Computed values

Task: estimate the HSE06 on r2SCAN geometries result for an O atom (bonded to 3 In; 3.86 Å from the defect) at interstitial H (charge +1; as a hydroxyl; nearest metals In at 2.7 Å, In at 2.7 Å, In at 2.8 Å, In at 3.1 Å and In at 3.3 Å) in amorphous-phase In<sub>2</sub>O<sub>3</sub> (remark: such values missed their lab check; a learned potential made the glass; includes a lasting rearrangement of the glass).
Answer: quadrupole coupling C_Q of ¹⁷O 4.94 MHz

Q: What does ωB97M-V//ωB97X-D3(BJ) give for the gas-phase EI fragmentation pathway NH<sub>2</sub>Cl + e⁻ → NH<sub>2</sub> + Cl⁺ + 2e⁻ (remark: not checked against measurements)?
A: The thermochemical threshold energy at 0 K is 15.60 eV.

Task: estimate the G0W0@r2SCAN + r2SCAN relaxation energies result for an arsenic substitutional on niobium (As<sub>Nb</sub>) in ferroelectric LiNbO<sub>3</sub> (remark: the host's gap is unsure; the carriers probably lie mostly on the host's atoms; not converged with the cell's size; not checked against measurements).
Answer: transition level above valence band (0/-2) 3.83 eV

Task: estimate the ωB97M-V//PBE0-D3(BJ) result for the gas-phase reaction GaMe2(nPr) → GaMe2 + nPr (remark: not checked against measurements).
Answer: bond dissociation enthalpy at 298 K 299.7 kJ/mol, Gibbs energy of reaction at 298 K and 1 bar 246 kJ/mol, Gibbs energy of reaction at 500 K and 1 bar 209 kJ/mol and Gibbs energy of reaction at 700 K and 1 bar 171 kJ/mol

Task: estimate the r2SCAN+rVV10 result for the reaction C4H9S* + H2O → BuSH + OH* at a full inhibitor layer of butanethiol (bound by BuSH → C4H9S* + ½ H2; 5.6 per nm²) on TiN(100) (clean surface) (cell footprint 1.78 nm²).
Answer: Bader charge of the reacting S atom at the transition state -0.40 e, Bader charge of the reacting O atom at the transition state -1.20 e and Bader charge of the reacting H atom at the transition state 0.39 e

Q: What does DD-PBE0 on HSE06 geometries give for a vacancy–vacancy defect pair (V<sub>O</sub>–V<sub>Si</sub>) in hafnon (HfSiO<sub>4</sub>) (charge -3, spin 1/2, about Cs symmetry, nucleus: Hf with 7 O at 2.12 to 2.27 Å, with the most spin) (remark: hardly checked against measurements for such a metal; the orbital term is left out, and may be large; the isotropic part lacks core polarization)?
A: The isotropic ¹⁷⁷Hf hyperfine coupling a is 286 MHz and the axial ¹⁷⁷Hf hyperfine coupling b (A∥ = a + 2b) is 17.5 MHz.

Task: estimate the detailed balance with unit sticking on rev-vdW-DF2 result for SiF<sub>3</sub>CH<sub>3</sub>* on Si-terminated C54-TiSi<sub>2</sub>(111) (remark: this method missed its lab check on binding energies).
Answer: log10 of the desorption rate constant in s⁻¹ (200 °C) 13.1, log10 of the desorption rate constant in s⁻¹ (300 °C) 13.4 and log10 of the desorption rate constant in s⁻¹ (400 °C) 13.6

Task: estimate the r2SCAN result for the fluorine-on-oxygen substitutional defect in InGaZnO<sub>4</sub> (amorphous) (on O site, pre-defect bond distances 1.97 Å to Zn and 2.06/2.20/2.21 Å to In) (remark: a learned potential made the glass; not checked against measurements; one site in one model; the ion has left its site, so it's more like an interstitial near a neutral vacancy).
Answer: transition level below conduction band (+1/-1) -0.22 eV

Task: estimate the r2SCAN+rVV10 result for a full inhibitor layer of butyl(dimethylamino)dimethylsilane (bound by SiMe2(nBu)(NMe2) → SiC8H20N* + ½ H2) on pristine W(110) (2.0 molecules per nm² in a 1.48 nm² surface cell).
Answer: diameter of the widest opening once the most weakly held molecule is removed 3.5 Å, fraction of the surface covered by the molecules' van der Waals spheres 0.92, diameter of the widest opening 1.4 Å and mean height of the molecules' top atoms above the surface 7.8 Å

Q: What does r2SCAN with HSE06 band edges + a polaron self-interaction correction give for a strontium substitutional on yttrium (Sr<sub>Y</sub>) in cubic Y<sub>2</sub>O<sub>3</sub> (Wyckoff 8a site, 6-fold coordinated by O, mean neighbour distance 2.28 Å) (remark: the host's gap may be too narrow; this method missed its lab check)?
A: The transition level above valence band (0/-1) is 1.03 eV and the transition level below conduction band (0/-1) is 4.62 eV.

Task: estimate the DD-PBE0 result for interstitial N<sub>2</sub> in a-InGaZnO with In:Ga:Zn = 1:3:2 (vs. gas-phase N<sub>2</sub>, Fermi level set to the CB edge, site by a void, relaxed structure for q = 0: N<sub>2</sub> molecule, zero metal coordination on each N) (remark: a learned potential made the glass; not checked against measurements; without dispersion; one site in one model).
Answer: formation energy (charge 0) 1.00 eV

Q: What does PBEsol ΔSCF on HSE06 geometries give for an O atom (bonded to 3 Al at 1.79 to 1.84 Å; 2.5 Å from the defect's centre; 5.2 Å into the amorphous Al2O3 from the interface) at an O vacancy (charge -2; 4.4 Å into the amorphous Al2O3 from the interface) in a stack of amorphous Al<sub>2</sub>O<sub>3</sub>/amorphous SiO<sub>2</sub> heterostructure (remark: atoms' shifts narrowly missed their lab check; one small model of the interface; includes a wider rearrangement of the stack)?
A: The core-level O 1s binding-energy shift (relative to the same atom without the defect) is -1.04 eV, the initial-state part of the O 1s shift (relative to the same atom without the defect) is -0.80 eV and the final-state (screening) part of the O 1s shift (relative to the same atom without the defect) is -0.24 eV.

Q: What does r2SCAN + a Boltzmann size-effect model give for γ-TiCu in P4/nmm ((101) top surface, current in that plane and perpendicular to [010], single crystal with fully diffuse surfaces) (remark: not checked against measurements; its bulk resistivity comes from a calculation that missed its lab check)?
A: The square-wire resistivity at 295 K (5 nm wide) is 54.1 μΩ cm, the square-wire resistivity at 295 K (10 nm wide) is 38.5 μΩ cm and the square-wire resistivity at 295 K (20 nm wide) is 30.8 μΩ cm.

Q: What does harmonic transition-state theory on RPBE//rev-vdW-DF2 give for splitting of CHNH<sub>2</sub>* into NH<sub>2</sub>* and CH* on Al-terminated γ-TiAl(110)?
A: The log10 of the forward rate constant in s⁻¹ (200 °C) is 8.8, the log10 of the forward rate constant in s⁻¹ (300 °C) is 9.6, the log10 of the forward rate constant in s⁻¹ (400 °C) is 10.2 and the log10 of the backward rate constant in s⁻¹ (300 °C, per site at unit coverages) is -3.2.

Task: estimate the harmonic transition-state theory on optB88-vdW//rev-vdW-DF2 result for MoO<sub>3</sub>* → MoO<sub>2</sub>* + O* on Mo(321) (remark: the same calculation in rev-vdW-DF2 missed its lab check on barriers).
Answer: log10 of the forward rate constant in s⁻¹ (200 °C) 10.4, log10 of the forward rate constant in s⁻¹ (300 °C) 10.8, log10 of the forward rate constant in s⁻¹ (400 °C) 11.1, log10 of the backward rate constant in s⁻¹ (300 °C, per site at unit coverages) 3.4 and log10 of the reaction probability per collision from the gas (300 °C) 0.0

Task: estimate the r2SCAN ΔSCF result for an O atom (neighbours Ga at 1.86 Å (which has 4 O), Ga at 1.87 Å (5 O), Ga at 1.90 Å (4 O); 2.49 Å from the defect) at an O vacancy holding one H (charge +1; as H on metal; the missing O was bonded to 3 Ga; nearest metals Ga at 1.8 Å, Ga at 2.2 Å, Ga at 2.3 Å, Ga at 2.8 Å and Ga at 3.4 Å) in non-crystalline In-Ga oxide of metal composition In:Ga = 1:5 (remark: not checked against measurements; a learned potential made the glass; without the cell's charged background, about 0.2 eV higher per unit of positive charge).
Answer: core-level O 1s binding-energy shift (relative to its element's mean in the defect-free film) 0.38 eV